SiC4N4H10 in C2/c was studied in r2SCAN meta-GGA, where its shear modulus G equals 17 GPa and its Young's modulus of elasticity equals 44 GPa. MgZn3O4 in Pmn21 was studied in r2SCAN+rVV10, where its shear modulus G equals 42 GPa and its Young's modulus of elasticity equals 116 GPa. Within r2SCAN+U, NaMnO2 in Pmmn is found to have a shear modulus G of 71 GPa and a Young's modulus of elasticity of 173 GPa. pyrochlore scandium pyrogermanate was studied in r2SCAN meta-GGA, where its shear modulus G equals 137 GPa and its Young's modulus of elasticity equals 344 GPa. Zr3AlN in Cmcm was studied in r2SCAN meta-GGA, where its shear modulus G equals 97 GPa and its Young's modulus of elasticity equals 239 GPa. Within r2SCAN+U, orthorhombic Ni₅ZrO₄(BO₃)₂ in Pnma is found to have a shear modulus G of 78 GPa and a Young's modulus of elasticity of 205 GPa. trigonal Ca₃Ta₆O₁₁ in P3̄m1 was studied in r2SCAN+rVV10, where its shear modulus G equals 66 GPa and its Young's modulus of elasticity equals 178 GPa. orthorhombic scandium tellurate (Sc₂TeO₆) in P2₁2₁2₁ was studied in r2SCAN meta-GGA, where its shear modulus G equals 70 GPa and its Young's modulus of elasticity equals 185 GPa.